Simulation summary

We ran HISS on the (11-20) surface of BaSrPd2P2 (P-3m1) (6.2 Å film) and found that its electron work function is 2.9 eV.
When the (010) surface of TiV2Mn (Immm) (12.4 Å film) is calculated with DFT-PBEsol, the electron work function is 4.6 eV.
When Nb₅Ta₄(10-10) surface (P-3m1, No. 164) (12.0 Å thick layer) is calculated with hybrid DFT (HSE06), the electron work function is 3.8 eV.
When the (010) surface of WP2 (C2/m) (9.4 Å film) is calculated with DFT-PBEsol, the electron work function is 4.9 eV.
We ran DFT (LDA) on a film with its surfaces parallel to the (110) planes of InY₂Zn (thickness ≈ 10 Å, Al substituted for the outermost In) and found that its electron work function is 3.1 eV.
We ran r2SCAN+rVV10 on CoV₁₁(0 0 1) surface (Immm, No. 71) (12.3 Å thick layer) and found that its electron work function is 4.9 eV.
We ran DFT-PBEsol on Mg₂NbPd₃(1 1 0) surface (P4/mmm, No. 123) (4.1 Å thick layer) and found that its electron work function is 4.1 eV.
We ran DFT-PBEsol on PtSiY₂(0 1 0) surface (Amm2, No. 38) (5.9 Å thick layer) and found that its electron work function is 3.7 eV.
We ran DFT-PBEsol on CuPt₅(1 1 0) surface (C2/m, No. 12) (10.7 Å thick layer) and found that its electron work function is 5.3 eV.
We ran hybrid DFT (HSE06) on ThCr2Si2-type As₂Rh₂Sr(1 0 1) surface (15.2 Å thick layer) and found that its electron work function is 4.3 eV.
We ran DFT (r2SCAN) on MgSr₂Zn(1 1 0) surface (Fm-3m, No. 225) (11.2 Å thick layer) and found that its electron work function is 2.8 eV.
When a film with its surfaces parallel to the (001) planes of BiSc₃Te₂ (ca. 12 Å thick, in the ordered crystal's own setting) is calculated with hybrid DFT (HSE06), the electron work function is 3.2 eV.